First-principles data

the gas-phase insertion Ru(CH3)Cp(CO)2 + SiH2 → Ru(SiH2CH3)Cp(CO)2
functional: PBE0-D3(BJ) on a saddle from the learned potential OrbMol-v2
remark: not checked against measurements; DFT didn't confirm this saddle
Eel(TS) − ΣE_el(isolated reactants) for the singlet path: 21.0 kJ/mol

formation of MoH2Cl4 from MoCl4 and H2 by gas-phase oxidative addition
functional: PW6B95-D3(BJ) on a saddle from the learned potential OrbMol-v2
remark: not checked against measurements; DFT didn't confirm this saddle
transition-state electronic energy relative to the separated reactants (triplet path): 259.2 kJ/mol

gas-phase oxidative addition MoCp(CO)(NO) + H2 → MoH2Cp(CO)(NO)
functional: r²SCAN-D4 on a saddle from the learned potential OrbMol-v2
remark: not checked against measurements; DFT didn't confirm this saddle
saddle-point electronic energy relative to the reactant asymptote on the singlet PES (step 1 of 2): -1.3 kJ/mol
saddle-point electronic energy relative to the reactant asymptote on the singlet PES (step 2 of 2): -117.4 kJ/mol

gas-phase insertion reaction of SiH2 with MoO2I2 giving MoO2(SiH2I)I
functional: r²SCAN-D4 on a saddle from the learned potential OrbMol-v2
remark: not checked against measurements; DFT didn't confirm this saddle
saddle-point electronic energy relative to the reactant asymptote on the singlet PES (step 2 of 2): -192.2 kJ/mol

gas-phase oxidative addition Ru(tmm)(CO)2 + HI → RuH(tmm)I(CO)2, tmm: trimethylenemethane
functional: ωB97M-V on a saddle from the learned potential OrbMol-v2
remark: not checked against measurements; DFT didn't confirm this saddle
transition-state electronic energy relative to the separated reactants (triplet path): 115.6 kJ/mol

formation of CuH(SiH3)Cl from CuCl and SiH4 by gas-phase oxidative addition
functional: PBE0-D3(BJ) on a saddle from the learned potential OrbMol-v2
remark: not checked against measurements; DFT didn't confirm this saddle
transition-state electronic energy relative to the separated reactants (triplet path): 294.4 kJ/mol

formation of RuH2(CO)4 from Ru(CO)4 and H2 by gas-phase oxidative addition
functional: PBE0-D3(BJ) on a saddle from the learned potential OrbMol-v2
remark: not checked against measurements; DFT didn't confirm this saddle
saddle-point electronic energy relative to the reactant asymptote on the singlet PES (step 1 of 2): -9.4 kJ/mol
saddle-point electronic energy relative to the reactant asymptote on the singlet PES (step 2 of 2): -56.6 kJ/mol

the gas-phase insertion ZrCl4 + SiF2 → Zr(SiClF2)Cl3
functional: ωB97M-V on a saddle from the learned potential OrbMol-v2
remark: not checked against measurements; DFT didn't confirm this saddle
saddle-point electronic energy relative to the reactant asymptote on the singlet PES (step 2 of 2): -24.8 kJ/mol